bare (0001) surface of α-Al2O3, O atom (bonded to H and O, and to Al of the surface) of intact adsorbed H2O2, adsorbate coverage of 0.73 per nm² | r2SCAN ΔSCF on r2SCAN+rVV10 geometries (remark: less sure, as electrons probably drifted into a level that the hole pulls down) | O 1s XPS binding energy referred to the vacuum level of the surface before adsorption and calibrated to a single measured peak 540.77 eV | O 1s CLS relative to the substrate component 5.43 eV | ΔBE_final(O 1s) vs. substrate peak 0.78 eV
amorphous SiO2 surface at a coverage of 4.1 OH per nm², surface O atom (bonded to H and Si, and to Al of the adsorbate; donating an H bond to O; 0.1 Å below the adsorbate-free surface's top heavy atom) beside intact adsorbed AlMe3, adsorbate coverage of 0.69 per nm² | HSE06 ΔSCF on r2SCAN+rVV10 geometries (remark: its lab check passed, but had no case like this; one small patch, and a learned potential made the glass; the surface is metastable, as it has a lower form; at best metastable, as a reacted form is lower) | O 1s XPS binding energy referred to the vacuum level of the surface before adsorption and calibrated to a single measured peak 538.72 eV | O 1s CLS relative to the substrate component 0.55 eV
hydroxylated m-HfO2(-111) with terminal and bridging OH coverages of 2.3 and 2.3 nm⁻², surface O atom (bonded to 3 Hf, and to Hf of the adsorbate; 1.3 Å below the adsorbate-free surface's top heavy atom) beside the adsorbed product of the step O-Hf(NEtMe)3* → O-HfH(NEtMe)2* + MeN=CHMe (earlier: Hf(NEtMe)4 binds at O-H and loses NEtMe as HNEtMe), adsorbate coverage of 0.76 per nm² | r2SCAN ΔSCF on r2SCAN+rVV10 geometries (remark: its lab check passed, but had no case like this; the product may have lower forms) | O 1s XPS binding energy referred to the vacuum level of the surface before adsorption and calibrated to a single measured peak 535.20 eV | O 1s CLS relative to the substrate component -0.01 eV | initial-state component of the O 1s binding energy shift with respect to the substrate line -0.01 eV | ΔBE_final(O 1s) vs. substrate peak 0.00 eV